Zr2Ta2Ge3 (C2/m, #12); r2SCAN meta-GGA; ⟨d⟩ from the Ta site to its 4 NNs: 2.704 angstrom
HfTaSi4C6 (Cm, #8); r2SCAN meta-GGA; ⟨d⟩ from the Ta site to its 4 NNs: 2.087 angstrom
TaWO5 (C2/c); DFT (PBEsol); ⟨d⟩ from the Ta site to its 4 NNs: 1.852 angstrom